* Ti₃Ru₃IrRh₂Al₃ (Imm2): optB88-vdW (remark: doubtful: it includes the strain energy of another functional's geometry) E_mix (ref. TiRuRhAl and TiRuIrAl, both F-43m) 0.466 meV atom⁻¹